Calculated properties

With r²SCAN+rVV10, we obtain for the reaction B(CH3)3(g) → B(CH3)2* + CH3* (dissociative adsorption; B(CH3)2 goes to the C atom and CH3 to the Si atom) at an atom of a step's edge and a top atom bonded to it (bare C and bare Si) on H-covered 4H-SiC(0001) with bilayer steps, apart from the reacting sites (surface cell area 2.62 nm²) a d(B-C) of the new bond, product of 1.62 Å and a d(C-Si) of the new bond, product of 1.88 Å.